Computed values

Pd$_2$Cu$_2$InSn (I4mm), +1.6% biaxial strain in the (110) plane by HSE06 => atomic volume 17.1 Å³/atom